orthorhombic intermetallic SrCa3Pt (space group Cmmm, #65), (010) facet / DFT-r2SCAN / specific surface energy 0.39 J m-2
CaPbAl4O8 (space group Imm2), (110) surface / DFT-r2SCAN / specific surface energy 1.44 J m-2
orthorhombic C2ONSF (space group Pca21, #29), (100) facet / r2SCAN+D4 / specific surface energy 0.10 J m-2
CaGeN (space group P4/nmm), (210) surface / r2SCAN+rVV10 / specific surface energy 0.90 J m-2
alpha-PbAlO4B, (100) facet / DFT-r2SCAN / specific surface energy 1.02 J m-2
monoclinic zinc chromium fluoride ZnCrF5 (space group C2/c, #15), (13-2) facet / r2SCAN+U / specific surface energy 0.71 J m-2
Mg2CdTe3 (space group Cc), (33-1) surface / DFT-r2SCAN / specific surface energy 0.35 J m-2
Y3Ga5O12 (space group Ia-3d), (100) surface / DFT-r2SCAN (remark: may be polar) / specific surface energy 1.70 J m-2
rhombohedral intermetallic Ca2Ni7 (space group R-3m, #166), (0001) facet / DFT-r2SCAN / specific surface energy 1.23 J m-2
rhombohedral gallium monosulfide (GaS) (space group R-3m, #166), (0001) facet / r2SCAN+rVV10 / specific surface energy 0.13 J m-2
tetragonal sodium gallium telluride NaGaTe2 (space group I4/mcm, #140), (301) facet / r2SCAN+rVV10 / specific surface energy 0.37 J m-2
wurtzite magnesium telluride, (11-20) facet / DFT-r2SCAN / specific surface energy 0.35 J m-2
orthorhombic calcium titanium oxide, (120) facet / DFT-r2SCAN / specific surface energy 1.26 J m-2
hexagonal promethium rhodium silicide Pm2RhSi3 (space group P6/mmm, #191), (0001) facet / DFT-r2SCAN / specific surface energy 1.70 J m-2
TiSb2 (space group I4/mcm), (101) surface / DFT-r2SCAN / specific surface energy 0.94 J m-2
trigonal zinc manganese sulfide Zn3MnS4 (space group P3m1, #156), (10-10) facet / DFT-r2SCAN / specific surface energy 0.52 J m-2
MnCo4Pb6 (space group Cm), (001) surface / DFT-r2SCAN (remark: perhaps lowered by a distortion) / specific surface energy 0.35 J m-2
orthorhombic LiSb3O4Cl2 (space group Amm2, #38), (100) facet / r2SCAN+rVV10 / specific surface energy 0.66 J m-2
Ti2VIn (space group P4/mmm), (001) surface / DFT-r2SCAN / specific surface energy 1.56 J m-2
triclinic Ga2BaSiSe6 (space group P1, #1), (010) facet / DFT-r2SCAN / specific surface energy 0.35 J m-2
pseudocubic Si3P4 (space group P-43m), (110) surface / DFT-r2SCAN / specific surface energy 0.99 J m-2
hexagonal intermetallic ZrCoSn (space group P-62m, #189), (30-32) facet / DFT-r2SCAN / specific surface energy 1.58 J m-2
Sr2Sn (space group Pnma), (001) surface / DFT-r2SCAN / specific surface energy 0.57 J m-2
rhombohedral silver nickel fluoride Ag6NiF12 (space group R-3, #148), (11-20) facet / DFT-r2SCAN / specific surface energy 0.35 J m-2